Computed values

Compound	Symmetry	System	Functional	Remark	Result	measured
clean NiO(100) surface	-	recoil ejection of O from the surface, kick along the outward normal to the O atom, which has 5 O-Ni bonds to the surface and is outermost, 1.38 nm² cell at 0 K	r2SCAN molecular dynamics	not checked against measurements	threshold recoil energy 7.27 eV; recoil-threshold to frozen-atom-removal energy ratio 1.05	-
bare monoclinic-phase ZrO2 (-111) substrate	-	surface O atom (bonded to 3 Zr; 0.4 Å below the surface's top heavy atom; one of 6 alike)	r2SCAN on r2SCAN+rVV10 geometries	-	ground-state q_Bader(O) -1.32 e; Bader charge of O with the core hole (hole charge included) -0.81 e	-
unsupported defect-free hexagonal BL SiO2 carrying a single helium atom	-	in its well within the opening	r2SCAN+rVV10	-	separation from the middle plane of the host sheet 0.01 Å; Bader charge q on the He atom -0.01 e; minimum He(guest)–O(sheet) distance 3.04 Å; minimum He(guest)–Si(sheet) distance 3.43 Å; pore dilation (average lateral displacement of the closest sheet atoms away from the guest species) 0.00 Å; largest shift in position of a sheet atom 0.04 Å	-
gas-phase ligand-exchange reaction TaF5 + SiH(CH3)3 → TaHF4 + SiF(CH3)3	-	-	ωB97X-D3(BJ)	-	ΔS‡ (298 K, 1 bar, singlet path, vs. separated reactants) -164.2 J/(mol K); ΔZPE‡ (singlet, relative to separated reactants) 4.3 kJ/mol	-
bare (0001)-oriented cobalt surface	-	surface Co atom (bonded to 9 Co, and to S of the adsorbate; 0.1 Å above the adsorbate-free surface's top heavy atom; one of 2 alike) beside intact adsorbed MeSH, coverage 1.19 per nm²	r2SCAN ΔSCF on r2SCAN+rVV10 geometries	its lab check passed, but had no case like this; its calibration, in a metal, may not carry over; at best metastable, as a reacted form is lower; about the mean of a spin-split line	EB(Co 2p3/2) (EF = 0, calibrated to one experimental line) 778.34 eV	-
amorphous ternary oxide containing indium and zinc in a mole ratio of 1 to 1	-	Zn atom (bonded to 4 O at 1.93 to 2.01 Å), defect-free, quenched sample 3	DFT-r2SCAN	such values missed their lab check; a learned potential made the glass	C_Q(⁶⁷Zn) -17.1 MHz; quadrupolar asymmetry 0.55	-
Cd adatom on free-standing graphene with a divacancy having 4 edge C atoms substituted by N	-	where it lands	r2SCAN+rVV10	-	Cd Bader charge 1.10 e; Hirshfeld spin population of Cd, N↑ − N↓ 0.00 μB; net spin moment 0 μB; shortest Cd-N distance 2.18 Å	-
hexagonal BaMo3Se3	P6_3/m, no. 176	-	DFT-r2SCAN	-	lattice parameter a 9.036 Å; cell length c 4.498 Å	a = 9.07, c = 4.31 Å
an adlayer of CHC on Si-terminated Mo5Si3(110)	-	1.01 nm² cell	rev-vdW-DF2	the surface itself rearranges; at best metastable in rev-vdW-DF2; a forced packing, past saturation	surface work function at 12.9 adsorbates/nm² 3.48 eV; mean atoms-in-molecules (Bader) net charge per adsorbate at 12.9 per square nanometre -1.03 e	-
SiMe3(OMe) adsorbed on bare Cu2O(111)	-	coverage 0.81 per nm², intact	HSE06-D3//r2SCAN+rVV10	not checked against measurements	energy of adsorption, negative when adsorption is favorable -1.38 eV	-
BH on the (110) surface of molybdenum precovered with 8.9 chlorine atoms per nm²	-	1.12 nm² cell	rev-vdW-DF2	-	smallest bond length between B of the adsorbate and Mo of the surface 2.16 Å; d_B–H of the adsorbed species 1.21 Å	-
gas-phase dissociation InMe2(acac)⁺ → InMe(acac) + CH3⁺	-	acac: acetylacetonato	ωB97M-V//ωB97X-D3(BJ)	not checked against measurements	0 K dissociation energy 4.71 eV	-
non-crystalline SiO2 with 4.1 surface OH groups per square nanometer	-	reaction O-H* + Ru(tmm)(CO)3 → O-Ru(CO)3(tmm·H)* (Ru(tmm)(CO)3 = tricarbonyl(trimethylenemethane)ruthenium) at a full inhibitor layer of (dimethylamino)trimethylsilane (bound by SiMe3(NMe2) + H* → SiC3H9* + C2H7N; 2.8 per nm²), 1.45 nm² cell, gas at 10 Pa	transition-state theory on optB88-vdW//r2SCAN+rVV10	not checked against measurements; an unconfirmed saddle; one patch of a glass that a learned potential made; the slab has a lower form; with estimated vibrations	Arrhenius activation energy of the surface reaction starting from the adsorbed state at 250 °C 2.82 eV; log10 of the first-order rate constant for reaction of the adsorbed species, in s⁻¹, at 250 °C -15.2; base-10 logarithm of the reverse rate coefficient in s⁻¹ at 250 °C 6.1; log10 of the forward turnover frequency in s⁻¹ at 250 °C, neglecting the reverse reaction -22.7	-
isolated MgO(110) slab of 12 cation planes built from the B1 (Fm-3m) phase	-	bare	r2SCAN+rVV10	not checked against measurements	vertical distance from cation layer 1 to cation layer 2, counted from the surface and averaged over the upper and lower faces 1.283 Å; vertical distance from cation layer 2 to cation layer 3, counted from the surface and averaged over the upper and lower faces 1.576 Å; vertical distance from cation layer 3 to cation layer 4, counted from the surface and averaged over the upper and lower faces 1.446 Å; vertical distance from cation layer 4 to cation layer 5, counted from the surface and averaged over the upper and lower faces 1.495 Å; vertical distance from cation layer 5 to cation layer 6, counted from the surface and averaged over the upper and lower faces 1.474 Å; vertical distance from cation layer 6 to cation layer 7, counted from the surface and averaged over the upper and lower faces 1.485 Å	-
monoclinic (P21/c) Hf0.5Zr0.5O2 with Ca on 3.12% of the cation sites and compensating vacancies on 1.56% of the O sites	-	clamped to the polar phase's (001) plane at -1% biaxial strain, in its own lowest orientation, one quasi-random Zr16Hf15CaO63 cell	r2SCAN+rVV10	-	Z*(Ca), mean 2.56 e; Z*(Hf), mean 5.16 e; Z*(Zr), mean 5.23 e; Z*(O), mean -2.60 e	-
the gas-phase reaction MoO(OEt)4 → MoO(OEt)3 + OEt	-	-	a collision-limit estimate on CCSD(T)//PBE0-D3(BJ)	not checked against measurements	log10 k∞ (s⁻¹), upper bound, 200 °C -10.0; log10 k∞ (s⁻¹), upper bound, 300 °C -4.5; log10 k∞ (s⁻¹), upper bound, 400 °C -0.7	-
transition state of the gas-phase reaction MoO2Br2 + SiH3NHSiH3 → MoO2(N(SiH3)2)Br + HBr	-	singlet path; second reactant: a molecular model of an imide bridge; surface modeled: silicon nitride	ωB97X-D3(BJ)	-	imaginary frequency magnitude 608 cm-1; Hirshfeld group charge Q of the atoms originating from the first reactant -0.05 e	-
third intermediate in the aqueous cleavage of the Si-N bond of Si(NH2)3-NHSiH3 (a cluster model of silicon nitride) by HF with H3O⁺	-	3 further explicit waters, etchant at 1 mol/L, its parts already together, associative path; at this point: adduct	B3LYP-D4/C-PCM	-	Si-N bond distance (bond to the leaving group) 1.772 Å	-
PH3* dissociation to PH2* + H* on the RhAl(110) surface exposing both Al and Rh	-	-	r2SCAN+rVV10//rev-vdW-DF2	the same calculation in rev-vdW-DF2 missed its lab check; the saddle is mainly another motion than the bond's breaking	activation barrier relative to the adsorbed reactant 0.12 eV; saddle-point energy with respect to the gaseous reactant -1.70 eV	-
zincblende SiGe	-	Rh_Si, an ordered alloy, net spin 1 μB at charge 0 and 0 μB at charge -1	DFT-HSE06	the same atoms are lower as another defect; such energies were too low in their lab check	Eem^vert (e⁻ capture, initial q = 0) 0.14 eV; vertical defect-to-conduction-band transition energy, initial charge -1 0.53 eV; vertical transition energy for radiative hole capture, initial charge state -1 0.56 eV; vertical valence-band-to-defect transition energy, initial charge 0 0.95 eV	-
InGaZnO4 in the amorphous phase	-	In atom (bonded to 5 O; to 6 O without the defect; 2.58 Å from the defect) at an O vacancy (charge +2; the missing O was bonded to 3 In and 1 Zn; nearest metals In at 2.2 Å, Zn at 2.3 Å, In at 2.4 Å, In at 2.6 Å and Ga at 3.1 Å)	HSE06 on r2SCAN geometries	such values missed their lab check, which had only other elements; a learned potential made the glass	QCC C_Q for In-115 172 MHz	-
marcasite ruthenium diphosphide	-	-	optB88-vdW//rev-vdW-DF2	not checked against measurements	harmonic formation enthalpy at 298 K relative to solid Ru and black P -0.594 eV per atom	-
prereactive complex in the gas-phase abstraction reaction of AlH(CH3)2 with OH forming Al(CH3)2 and H2O	-	doublet	ωB97X-D3(BJ)	-	S − ΣS(free reactants) at 298 K, 1 bar -120.1 J/(mol K); aluminum–oxygen interatomic distance for the additional bond joining the reactants 1.72 Å; Mayer bond order of the extra aluminum–oxygen bond connecting the two reactant fragments 1.15; Hirshfeld group charge Q of the atoms originating from the first reactant 0.26 e; net spin population on the first reactant fragment 0.97	-
wurtzite ZnO(10-10) (initially clean) at a coverage of 8.9 HCl/nm²	-	1.34 nm² cell	r2SCAN+rVV10	a rebuilt layer, which a real surface needn't reach	VBM of the upper half of the slab vs. vacuum -7.82 eV; CBM of the slab's upper half vs. vacuum -5.95 eV	-